{"formula": "Nb3CN2", "sg": "Immm", "xc": "PET-MAD-S 1.6 (machine-learned potential)", "frequency of the lowest Γ-point optical mode (negative values denote imaginary frequencies) [cm^-1]": -64.87}
{"formula": "HfZrSi2", "sg": "Pmn21", "xc": "PET-OMAD-S (machine-learned potential)", "frequency of the lowest Γ-point optical mode (negative values denote imaginary frequencies) [cm^-1]": 112.3}
{"formula": "YVAs4", "sg": "Pmn21", "xc": "PET-OMat-S (machine-learned potential)", "frequency of the lowest Γ-point optical mode (negative values denote imaginary frequencies) [cm^-1]": 64.23}
{"formula": "TaWMo2Si8", "sg": "Cmm2", "xc": "PET-OMat-S (machine-learned potential)", "frequency of the lowest Γ-point optical mode (negative values denote imaginary frequencies) [cm^-1]": 117.0}
{"formula": "TiPBr", "sg": "P3m1", "xc": "PET-OMat-S+D3(BJ) (machine-learned potential)", "frequency of the lowest Γ-point optical mode (negative values denote imaginary frequencies) [cm^-1]": 110.4}
{"formula": "AgAlCl4", "sg": "C2/m", "xc": "PBE+D3(BJ)", "frequency of the lowest Γ-point optical mode (negative values denote imaginary frequencies) [cm^-1]": 39.87}
{"formula": "PdPtSi2", "sg": "Pmn21", "xc": "GGA-PBE", "frequency of the lowest Γ-point optical mode (negative values denote imaginary frequencies) [cm^-1]": 53.94}
{"formula": "In4AlAs2Sb3", "sg": "Cm", "xc": "PET-MAD-S 1.6 (machine-learned potential)", "frequency of the lowest Γ-point optical mode (negative values denote imaginary frequencies) [cm^-1]": 41.07}